Formula & Space group & Case & experimental value & Theory & Remark & Debye temperature Θ$_{D}$ from the average sound velocity [K] \\
\hline
wurtzite AlN & P63mc & - & Debye temperature = 1150 K (wurtzite) & PBEsol & - & 917.5 \\
wurtzite GaAs & P6$_{3}$mc & - & GaAs (F-43m): Debye temperature = 360 K (300 K) & PBEsol+D3(BJ) & - & 328.1 \\
Zn3S2Se & Imm2 & - & - & PBEsol & - & 323.9 \\
ordered Ga$_{0.5}$Al$_{0.125}$In$_{0.375}$P & R3m & - & - & LDA & - & 379.3 \\
Ga$_{5}$AlSb$_{6}$ & Cm & - & - & PET-OMat-S (machine-learned potential) & - & 247.3 \\
InGa2Al3As6 & P31m & - & - & r2SCAN+D3(BJ) & - & 347.8 \\
TiSiO$_{4}$ & Cc & - & - & rigid-ion Morse (force field) & - & 520.4 \\
ordered AuInSe$_{0.5}$S$_{1.5}$ & C2 & - & - & r2SCAN & - & 153.8 \\
4H-Ag & P63/mmc & started as P63/mmc & Ag (fcc, Fm-3m): Debye temperature = 210 K (at T near the Debye temperature, x-ray diffraction) & EAM (force field) & - & 242.6 \\
hexagonal diamond Si & P6$_{3}$/mmc & - & Si (phase not stated): Debye temperature = 645 K (low-temperature value) & PBEsol & doubtful & 619.3 \\
MgF$_{2}$ & Pbcn & - & MgF2 (tetragonal, P42/mnm): Debye temperature = 535 K (single crystal) & PBEsol & - & 583.8 \\
InGaAlSb$_{3}$ & Cm & - & - & SevenNet-0 (machine-learned potential) & - & 176.8 \\